Computed values

With rev-vdW-DF2, we obtain for CO adsorbed on the Ir(211) surface precovered with 3.7 × 10^14 O atoms/cm² (lateral cell area: 1.09 nm²) a d(C_ads–Ir_surf), shortest of 1.86 Å and a C-O bond length of the adsorbed species of 1.15 Å.